Computed values

We ran r²SCAN+rVV10 on Ti3NbC4 [Cmmm] (face: (2 0 1)) and found that its surface energy of the lowest termination of (201) is 1.93 J/m² and its work function of the lowest termination of (201) is 4.08 eV.
When BaSi6N8 [Imm2] is calculated with HSE06, the theoretical least direct gap is 4.94 eV.
We ran r2SCAN on Pt5HgP [P4/mmm] and found that its adsorption energy of O by r2SCAN is 0.082 eV, its adsorption energy of OOH by r2SCAN is 3.05 eV and its adsorption energy of O less that of OOH by r2SCAN is -2.97 eV.
When the (110) surface of LaCu5In [Pnnm] is calculated with r2SCAN, the surface energy is 1.31 J/m².
We ran DD-RSH-CAM with spin-orbit coupling on Cd4Se3S [Pmn21] and found that its theoretical excess of the least direct gap over the band gap by DD-RSH-CAM is 0.00 eV.
When the (33-1) surface of MnAsS3 [C2/m] is calculated with r²SCAN+rVV10, the surface energy is 0.43 J/m².
We ran r2SCAN on a (111)-oriented surface of RhGa3 [P4_2/mnm] and found that its surface energy is 0.91 J/m².
We ran r²SCAN+rVV10 on Cr3Au5 [Cmmm] and found that its largest atomic moment is 3.74 μB, its magnetisation is 0.42 T, its size of the spin polarisation at Fermi level is 18 % and its lead of parallel spins over the best other order is -305 meV per magnetic atom.